crystal, symmetry, system, measured, functional, remark, net magnetization [μB/atom]
trigonal Gd1 O3 Y1, P3m1, -, -, HSE03, -, 1.40
orthorhombic Cu1 Mn1 O4 Rb3, Cmcm, -, -, PBE+U, -, 0.56
cubic SrVO3, -, (110) in-plane biaxial strain of -0.5%, -, LDA, doubtful, 0.05
trigonal Co2 Ir1, P-3m1, -, -, LDA, not the ground state, 0.93
perovskite calcium ruthenium trioxide, -, -1.6% uniaxial strain parallel to [100], -, PBEsol, -, 0.23
Mg14VGa, Amm2, -, -, PBEsol, -, 0.20
orthorhombic B4 Fe7 Mn1, Cmm2, -, -, PBEsol, -, 0.98
hexagonal manganese phosphide, P6_3/mmc, -, "MnP (B31, Pnma): saturation moment per atom 0.6 μB (2S per Mn from saturation magnetization)", PBEsol, -, 0.94
CdCuF4, P4/mmm, -, -, LDA, not the ground state, 0.00
tetragonal PbVO3, -, magnetic moments reversed on every other (110) plane, -, SCAN, -, 0.00
monoclinic Ag1 Au1 Ni2, C2/m, ferromagnetic, -, PBEsol, -, 0.18
orthorhombic lanthanum chromite, -, magnetic moments reversed on every other (001) plane, -, PBE, -, 0.00
rhombohedral manganese(II) sulfide, R-3m, (0001) in-plane biaxial strain of +2.4%, -, PBEsol, -, 0.00
CdCu4O5, Cm, -, -, PBEsol, -, 0.08
rhombohedral Fe2 O1 Se1, R-3m, using the Fe2OS cell parameters, -, PBEsol, -, 1.44
orthorhombic Nb1 O4 V1, Cmmm, (001) in-plane biaxial strain of +2.25%, -, PBEsol, not the ground state, 0.00